DFT results

Task: estimate the LAK on r²SCAN geometries result for an O atom (bonded to 2 In, 1 Ga and 1 Zn; 2.78 Å from the defect) at an O vacancy (charge +2; the missing O was bonded to 2 In and 2 Zn; nearest metals Zn at 2.3 Å, Zn at 3.1 Å, In at 3.1 Å and In at 3.2 Å) in a-InGaZnO4 at a low density of 5.24 g/cm³ (remark: such values missed their lab check; a learned potential made the glass).
Answer: quadrupole coupling C_Q of ¹⁷O 1.56 MHz